## glassy Ge14Sb22Se64
r²SCAN results
remark: a learned potential made the glass
low-frequency dielectric constant: 15.2

## glassy Ge34Sb13Se30Te23
r²SCAN results
remark: a learned potential made the glass
low-frequency dielectric constant: 23.9

## amorphous Ge21As9Se42Te28
r2SCAN+rVV10 results
remark: a learned potential made the glass
density (d): 4.716 g/cm3
elastic modulus (E): 18.0 GPa
average coordination number Z: 2.53
mean nearest-neighbour bond distance: 2.494 Å
per-atom formation energy: -0.0755 eV per atom

## glassy Zr0.78Si0.12Ta0.1O2.05
r2SCAN+rVV10 results
remark: a learned potential made the glass
density (d): 5.475 g/cm3
elastic modulus (E): 125 GPa
avg. CN of cations: 6.13
mean nearest-neighbour bond distance: 2.081 Å
per-atom formation energy: -3.49 eV per atom

## glassy In2O3-ZnO-HfO2-SnO2 (29.9 mol% In2O3, 23.4 mol% HfO2 and 7.8 mol% SnO2, balance ZnO)
r2SCAN with HSE06's shift results
remark: a learned potential made the glass
refractive index at a wavelength of 633 nm: 2.066

## glassy Si0.68B0.32OxNy (N/(N+O) = 0.59)
r²SCAN results
remark: a learned potential made the glass
low-frequency dielectric constant: 5.83

## glassy ZnO-SnO2-Ga2O3 (24.3 mol% SnO2 and 5.8 mol% Ga2O3, balance ZnO)
r2SCAN+rVV10 results
remark: a learned potential made the glass
density (d): 5.913 g/cm3
elastic modulus (E): 107 GPa
avg. CN of cations: 4.72
mean nearest-neighbour bond distance: 2.008 Å
per-atom formation energy: -1.68 eV per atom

## amorphous Si oxynitride with 59% N
r2SCAN with HSE06's shift results
remark: a learned potential made the glass
calculated Tauc band gap: 4.65 eV
refractive index at a wavelength of 633 nm: 1.810

## glassy SiO2-CaO-ZrO2 (29 mol% CaO and 9 mol% ZrO2, balance SiO2)
r2SCAN with HSE06's shift results
remark: a learned potential made the glass
calculated Tauc band gap: 6.00 eV
refractive index at a wavelength of 633 nm: 1.616

## amorphous As27Ge18Ga10Te45
a learned potential results
mass per unit volume: 5.146 g/cm3
atomic number density ρ_0: 31.72 atoms/nm³
MCN: 2.951

## amorphous Si50B25P25 oxide
r2SCAN+rVV10 results
remark: a learned potential made the glass
density (d): 2.214 g/cm3
elastic modulus (E): 51.7 GPa
avg. CN of cations: 3.83
mean nearest-neighbour bond distance: 1.548 Å
per-atom formation energy: -2.66 eV per atom

## glassy Si0.67Ca0.33OxNy (N/(N+O) = 0.33)
r²SCAN results
remark: a learned potential made the glass
low-frequency dielectric constant: 8.49

## amorphous Hf55Si45 oxide
r²SCAN results
remark: a learned potential made the glass
low-frequency dielectric constant: 9.88

## glassy Ge27Sb24Se49
r2SCAN with HSE06's shift results
remark: a learned potential made the glass; this method failed a lab check: Tauc gap, between like materials
calculated Tauc band gap: 0.761 eV

## glassy In2O3-Al2O3-ZnO (20.6 mol% Al2O3 and 13.1 mol% ZnO, balance In2O3)
r²SCAN results
remark: a learned potential made the glass
low-frequency dielectric constant: 14.8

## glassy As38Ge25Se37
r2SCAN+rVV10 results
remark: a learned potential made the glass
density (d): 4.591 g/cm3
elastic modulus (E): 24.8 GPa
average coordination number Z: 2.87
mean nearest-neighbour bond distance: 2.442 Å
per-atom formation energy: -0.0509 eV per atom

## amorphous In54Ga17Zn17Sn12 oxide
r²SCAN results
remark: a learned potential made the glass
low-frequency dielectric constant: 15.2

## glassy As27Ge18S36.5Sb10Se8.6
r2SCAN+D3 results
remark: a learned potential made the glass
calculated E_g excluding tail states: 1.68 eV

## amorphous silicon yttrium boron oxide (Y/(Si+Y+B) = 0.18, B/(Si+Y+B) = 0.05)
r²SCAN results
remark: a learned potential made the glass
low-frequency dielectric constant: 5.86

## glassy HfO2-Lu2O3-La2O3 (18.7 mol% Lu2O3 and 14.7 mol% La2O3, balance HfO2)
r²SCAN results
remark: a learned potential made the glass
low-frequency dielectric constant: 18.9

## glassy Y2O3-Al2O3-HfO2 (36.1 mol% HfO2 and 25.4 mol% Al2O3, balance Y2O3)
r2SCAN with HSE06's shift results
remark: a learned potential made the glass
calculated Tauc band gap: 5.61 eV
refractive index at a wavelength of 633 nm: 1.916

## glassy Si0.95Y0.05O1.975
r2SCAN with HSE06's shift results
remark: a learned potential made the glass
calculated Tauc band gap: 6.84 eV
refractive index at a wavelength of 633 nm: 1.500

## amorphous In58Sn42 oxide
r2SCAN with HSE06's shift results
remark: a learned potential made the glass
refractive index at a wavelength of 633 nm: 2.119

## glassy In0.95Sn0.05O1.525
r2SCAN with HSE06's shift results
remark: a learned potential made the glass
refractive index at a wavelength of 633 nm: 2.162